Computed values

crystal  system  method  remark  result
reaction of H2SO4 with Ge(OH)3–OSiH3 (model compound for oxidized SiGe) that cleaves the Ge–O linkage in aqueous solution  3 more waters included explicitly, 1 mol dm⁻³ etchant with its components already associated, proceeds associatively  PBE0-D3(BJ)/SMD//B3LYP-D4  this method missed its lab check  largest free energy barrier at 25 °C measured from the reactants or any preceding minimum 40.9 kJ mol⁻¹; decadic logarithm of the Eyring–Polanyi rate per bond in s⁻¹ at 25 °C with the pre-formed etchant complex at 1 mol dm⁻³ 5.6
the aqueous cleavage of the Si-H bond of SiH(SiH3)2-H (a cluster model of silicon) by HO2⁻ (keeping its O-O bond)  3 further explicit waters, etchant at 1 mol/L, associative path  ωB97M-V/C-PCM//B3LYP-D4  this method missed its lab check  largest free energy barrier at 25 °C measured from the reactants or any preceding minimum 69.0 kJ mol⁻¹; base-10 logarithm of the per-bond Eyring rate in s⁻¹ at 25 °C and an etchant concentration of 1 mol L⁻¹ 0.7
aqueous reaction SiH(OH)2-NHSiH3 + F⁻ (Si–N cleavage, SiN_x cluster model)  3 additional explicit H₂O, etchant at 1 mol L⁻¹, alternative pathway (associative) rather than the lowest found  LC-ωPBE-D3(BJ)/SMD//B3LYP-D4  this method missed its lab check; ωB97M-V's Si-N barriers are far below those from measured etch rates  largest free energy barrier at 25 °C measured from the reactants or any preceding minimum 71.1 kJ mol⁻¹
Si-Ge bond-breaking step in wet etching of SiGe (modeled by the SiH3-GeH3 cluster) by liquid water  direct pathway with no adduct intermediate, in pure water, 3 extra water molecules treated explicitly  PBE0-D3(BJ)/SMD//B3LYP-D4  this method missed its lab check; ωB97M-V's barriers for Ge and SiGe are far above those from measured etch rates  largest free energy barrier at 25 °C measured from the reactants or any preceding minimum 100.8 kJ mol⁻¹; log10 of the reaction rate per bond in 1/s from the Eyring equation for pure water at 25 °C -4.9
aqueous oxidation of the Si-Si bond of SiH2(OH)-SiH2BH3⁻ (a cluster model of boron-doped silicon) by H2O2  3 addl. explicit H2O, 1 M etchant, alt. path (not lowest found), stepwise oxidation  ωB97M-V/C-PCM//B3LYP-D4  this method missed its lab check  largest free energy barrier at 25 °C measured from the reactants or any preceding minimum 122.5 kJ mol⁻¹
wet-chemical oxidation of the silicon–germanium bond in SiH2(OH)–GeH3 (SiGe cluster model) by aqueous peracetic acid  3 additional H2O treated explicitly, etchant at 1 mol dm⁻³, oxidation in one elementary step as an alternative to the lowest route found  r2SCAN-D4/SMD//B3LYP-D4  this method missed its lab check; ωB97M-V's barriers for Ge and SiGe are far above those from measured etch rates  largest free energy barrier at 25 °C measured from the reactants or any preceding minimum 55.4 kJ mol⁻¹
the aqueous cleavage of the Ge-Si bond of Ge(SiH3)(OH)2-SiH3 (a cluster model of SiGe) by acid hydrolysis with H3O⁺  3 further explicit waters, etchant at 1 mol/L, direct path with no adduct  ωB97M-V/SMD//B3LYP-D4  this method missed its lab check; probably too high, as the hydronium must stay beside the bond; ωB97M-V's barriers for Ge and SiGe are far above those from measured etch rates  largest free energy barrier at 25 °C measured from the reactants or any preceding minimum 193.7 kJ mol⁻¹; base-10 logarithm of the per-bond Eyring rate in s⁻¹ at 25 °C and an etchant concentration of 1 mol L⁻¹ -21.1; log10 of the bimolecular Eyring rate constant per bond (L mol⁻¹ s⁻¹, 25 °C, dilute limit) -21.1
aqueous cleavage of the Ga-O bond of Ga(OH)2(H2O)-OZn(OH)(H2O)2 (a cluster model of an oxide of In, Ga, Zn or Sn, such as IGZO or ITO) by oxalic acid  3 extra explicit H2O, [etchant] = 1 M, incoming ligand coordinates to the metal first  ωB97M-V/SMD//B3LYP-D4  this method missed its lab check; rough, as its top isn't a saddle; the metal has fewer neighbors than in many solids, so may react far more easily than its film; the metal may hold too few waters; ωB97M-V's barriers on metals are below measured ones; forms with a further bridge, which can be much lower, were left out  largest free energy barrier at 25 °C measured from the reactants or any preceding minimum 44.0 kJ mol⁻¹; base-10 logarithm of the per-bond Eyring rate in s⁻¹ at 25 °C and an etchant concentration of 1 mol L⁻¹ 5.1